{"formula": "ilmenite-type sodium manganese trichloride", "xc": "r2SCAN+U", "shear modulus [GPa]": 13, "Young's modulus [GPa]": 35}
{"formula": "Ac3SnSe2", "sg": "C2/c, No. 15", "xc": "r2SCAN+rVV10", "shear modulus [GPa]": 32, "Young's modulus [GPa]": 80}
{"formula": "CaRhSn2", "sg": "Cmcm, No. 63", "xc": "DFT (r2SCAN)", "shear modulus [GPa]": 39, "Young's modulus [GPa]": 99}
{"formula": "Al2TeS2", "sg": "I41md, No. 109", "xc": "r2SCAN+rVV10", "shear modulus [GPa]": 24, "Young's modulus [GPa]": 58}
{"formula": "Ti6InBi", "sg": "Pm-3", "xc": "DFT (r2SCAN)", "shear modulus [GPa]": 61, "Young's modulus [GPa]": 154}
{"formula": "cesium hexafluoronickelate(IV) (Cs2NiF6)", "sg": "Fm-3m, No. 225", "xc": "DFT (r2SCAN)", "shear modulus [GPa]": 8, "Young's modulus [GPa]": 20}
{"formula": "AgIn3As2Te2", "sg": "P-4m2", "xc": "DFT (r2SCAN)", "shear modulus [GPa]": 19, "Young's modulus [GPa]": 51}
{"formula": "AsSeS", "sg": "C2/m, No. 12", "xc": "r2SCAN+D4", "shear modulus [GPa]": 13, "Young's modulus [GPa]": 34}
{"formula": "BaSn5", "sg": "P6/mmm, No. 191", "xc": "DFT (r2SCAN)", "shear modulus [GPa]": 15, "Young's modulus [GPa]": 39}
{"formula": "Zr3ON", "sg": "C2/m, No. 12", "xc": "DFT (r2SCAN)", "shear modulus [GPa]": 87, "Young's modulus [GPa]": 225}
{"formula": "CuAu-ordered Ga0.5Al0.5As", "xc": "r2SCAN+rVV10", "shear modulus [GPa]": 46, "Young's modulus [GPa]": 115}
{"formula": "Y4Mg3Ir2", "sg": "P2/m, No. 10", "xc": "DFT (r2SCAN)", "shear modulus [GPa]": 25, "Young's modulus [GPa]": 64}
{"formula": "Na13Cd2", "sg": "P-1, No. 2", "xc": "r2SCAN+rVV10", "shear modulus [GPa]": 4, "Young's modulus [GPa]": 9}
{"formula": "Ti3NbO8", "sg": "P2/m, No. 10", "xc": "r2SCAN+rVV10", "shear modulus [GPa]": 106, "Young's modulus [GPa]": 275}
{"formula": "Pd7InAs2", "sg": "I4/mmm", "xc": "DFT (r2SCAN)", "shear modulus [GPa]": 42, "Young's modulus [GPa]": 114}
{"formula": "MnZrO3", "sg": "R3c", "xc": "DFT (r2SCAN)", "shear modulus [GPa]": 73, "Young's modulus [GPa]": 193}
{"formula": "Na2VO3", "sg": "C2/c", "xc": "DFT (r2SCAN)", "shear modulus [GPa]": 64, "Young's modulus [GPa]": 159}
{"formula": "Mg2CdO3", "sg": "Immm, No. 71", "xc": "DFT (r2SCAN)", "shear modulus [GPa]": 88, "Young's modulus [GPa]": 221}
{"formula": "La3Sc2Ga3O12", "sg": "Ia-3d", "xc": "DFT (r2SCAN)", "shear modulus [GPa]": 75, "Young's modulus [GPa]": 193}
{"formula": "ZnTi6N4", "sg": "Cmcm", "xc": "DFT (r2SCAN)", "shear modulus [GPa]": 127, "Young's modulus [GPa]": 319}
{"formula": "LiLa4NiO8", "sg": "Cmmm, No. 65", "xc": "r2SCAN+U", "shear modulus [GPa]": 82, "Young's modulus [GPa]": 207}
{"formula": "KPd2In3", "sg": "Cmcm, No. 63", "xc": "r2SCAN+rVV10", "shear modulus [GPa]": 21, "Young's modulus [GPa]": 55}
{"formula": "Rb2Zn5Sb4", "sg": "Cmcm", "xc": "r2SCAN+rVV10", "shear modulus [GPa]": 24, "Young's modulus [GPa]": 59}
{"formula": "Zr4TaC4", "sg": "I4/m, No. 87", "xc": "DFT-PBEsol", "shear modulus [GPa]": 132, "Young's modulus [GPa]": 328}
{"formula": "CaAs2", "sg": "I4122, No. 98", "xc": "DFT (r2SCAN)", "shear modulus [GPa]": 4, "Young's modulus [GPa]": 11}
{"formula": "LaPtAl3", "sg": "I4mm, No. 107", "xc": "DFT (r2SCAN)", "shear modulus [GPa]": 49, "Young's modulus [GPa]": 126}
{"formula": "HfSb", "sg": "P213", "xc": "DFT (r2SCAN)", "shear modulus [GPa]": 59.5, "Young's modulus [GPa]": 153}
{"formula": "dugganite-type Pb3Zn3V2TeO14", "xc": "r2SCAN+rVV10", "shear modulus [GPa]": 28, "Young's modulus [GPa]": 75}
{"formula": "Rh2O3", "sg": "R-3c", "xc": "DFT (r2SCAN)", "shear modulus [GPa]": 112, "Young's modulus [GPa]": 293}
{"formula": "Heusler Ru2FeSn", "xc": "DFT (r2SCAN)", "shear modulus [GPa]": 101, "Young's modulus [GPa]": 263}
{"formula": "LuZr2N3", "sg": "P-3m1, No. 164", "xc": "DFT (r2SCAN)", "shear modulus [GPa]": 165, "Young's modulus [GPa]": 401}
{"formula": "SrAuGa", "sg": "Pnma, No. 62", "xc": "DFT (r2SCAN)", "shear modulus [GPa]": 22, "Young's modulus [GPa]": 58}